Computed values

[RPBE at r2SCAN's lattice] HfZrO4 [Pc], C on O's site next to La on Hf's site, polar orthorhombic phase, Hf and Zr in alternate (001) planes, charge -1, at a 4-fold site of O, C1 symmetry: d(C–O) at the defect = 1.556 Å
[r2SCAN+rVV10] OH-terminated amorphous InGaZnO₄ (6.9 OH nm⁻²), C atom (in a molecule with no bond to the surface; bonded to O and W; one of 6 alike) of intact adsorbed W(CO)6, at a coverage of 0.86/nm² (remark: one small patch, and a learned potential made the glass; the surface is metastable, as it has a lower form): length of the C–O bond = 1.14 Å, length of the C–W bond = 2.07 Å, height above the topmost non-hydrogen atom of the adsorbate-free surface = 2.0 Å
[r2SCAN+rVV10] bare MgO(100), C atom (bonded to O and Co; one of 2 alike) of intact adsorbed CoCp(CO)2, coverage 0.71 per nm²: length of the C–O bond = 1.16 Å, length of the C–Co bond = 1.71 Å, height above the topmost non-hydrogen atom of the adsorbate-free surface = 2.9 Å
[r2SCAN+rVV10] hydroxylated bixbyite Y₂O₃(111) surface with 3.1 bridging OH groups per nm², C atom (in C5HF6O2; bonded to O and 2 C; one of 2 alike) of reacted hexafluoroacetylacetone (enol) (split into C5HF6O2 (on Y) and H (on O)), at a coverage of 0.52/nm² (remark: other products may be lower): length of the C–O bond = 1.24 Å, minimum bond distance r_min(C–C) = 1.40 Å, longest C–C bond length = 1.54 Å, height above the topmost non-hydrogen atom of the adsorbate-free surface = 1.8 Å